Compound  System  Theory  Remark  Result
Si(100)-(2×1), with one H on each dimer atom  etch step (*Si)2(*SiH)SiH + H2O2(g) → (*Si)2(*SiH)Si(OH) + H2O(g) (H2O2 replacing H), 1.18 nm² cell  r2SCAN+rVV10  not checked against measurements  reaction energy from the separated reactants to the separated products -4.23 eV
glassy Si$_{2}$N$_{2}$O  reaction Si-O + NH3 → Si-NH2 + H-O of one molecule with one Si-O bond, for a single site chosen for its low-energy product, bond length 1.67 Å, the Si under attack bound to 2 O and 2 N and the departing O to 2 Si at 89° to that bond  r2SCAN on r2SCAN+rVV10 geometries  the same calculation in r2SCAN+rVV10 missed its lab check on reaction energies; a learned potential made the glass; other bonds change too  energy of the product minus that of the free molecule plus the empty glass 0.27 eV
*CH$_{2}$CHCHCH$_{2}$ → *CH$_{2}$CHCHCH + *H over Ru(0001)  -  rev-vdW-DF2  not checked against measurements  ΔE$_{rxn}$ (species adsorbed separately) -0.31 eV
adsorbed SiH$_{4}$ + adsorbed F → adsorbed SiH$_{3}$ + adsorbed HF on Si-terminated tetragonal WSi$_{2}$(112)  -  r2SCAN+rVV10//rev-vdW-DF2  not checked against measurements  ΔE$_{rxn}$ (species adsorbed separately) 0.95 eV
elementary step Al(CH$_{3}$)Cl$_{2}$* → Al(CH$_{3}$)Cl* + Cl* at the Al/Ir-terminated (110) surface of IrAl  -  rev-vdW-DF2  this method puts whole depositions too far uphill  ΔE$_{rxn}$ (species adsorbed separately) 0.04 eV
*CH$_{2}$C(O)CHC(CH$_{2}$)O → *CH$_{2}$C(O)CHC(CH)O + *H over Pt(111)  -  rev-vdW-DF2  not checked against measurements  ΔE$_{rxn}$ (species adsorbed separately) 0.14 eV
surface reaction NH$_{3}$* → NH$_{2}$* + H* on the Al-terminated γ-TiAl(110) surface  -  optB88-vdW//rev-vdW-DF2  not checked against measurements  ΔE$_{rxn}$ (species adsorbed separately) -0.74 eV
a-TiO$_{2}$ with an OH site density of 4.1 sites/nm²  reaction O-[C5H13O2Si]* + HfCl4 → O-HfCl3* + [C5H13O2Si]Cl* at a full inhibitor layer of trimethoxy(propyl)silane (bound by Si(nPr)(OMe)3 + H* → SiC5H13O2* + CH4O; 2.0 per nm²), 1.46 nm² supercell  rev-vdW-DF2//r2SCAN+rVV10  not checked against measurements; one patch of a glass that a learned potential made  ΔE$_{r}$ for forming the adsorbed products from the non-interacting reactants -0.47 eV
surface step CH$_{3}$I(ads) → CH$_{3}$(ads) + I(ads) on CsCl-structured RuSi(110) with mixed Ru/Si termination  -  r2SCAN+rVV10//rev-vdW-DF2  not checked against measurements  ΔE$_{rxn}$ (species adsorbed separately) -0.81 eV
reaction Mo(PhMe)2* → Mo(PhMe)* + PhMe* on Mo(110)  -  optB88-vdW//rev-vdW-DF2  this method puts whole depositions too far uphill  ΔE$_{rxn}$ (species adsorbed separately) -3.19 eV
BPSG dielectric containing three boron and two phosphorus atoms per 14 silicon atoms (represented by Si$_{28}$B$_{6}$P$_{4}$O$_{75}$)  reaction Si-O + H2O → Si-OH + H-O of one molecule with one Si-O bond, attack on the Si of one SiO4 unit, at a 1.65 Å bond selected for a low-lying product, leaving O attached to 1 P and 1 Si at an angle of 137°  r2SCAN on r2SCAN+rVV10 geometries  the same calculation in r2SCAN+rVV10 missed its lab check on reaction energies; the glass is a bond-switching model  energy of the product minus that of the free molecule plus the empty glass -0.54 eV
a-SiO$_{2}$ with an OH site density of 4.1 sites/nm²  reaction O-H* + SiH3Cl → O-SiH2Cl* + H2, 1.45 nm² supercell  r2SCAN+rVV10  not checked against measurements; one patch of a glass that a learned potential made; the slab has a lower form  ΔE$_{r}$ for forming the adsorbed products from the non-interacting reactants -0.98 eV; reaction energy from the separated reactants to the separated products -0.93 eV; energy of the separated products relative to the separated reactants, with surface annealing -1.14 eV; E$_{des}$ of the gaseous product 0.05 eV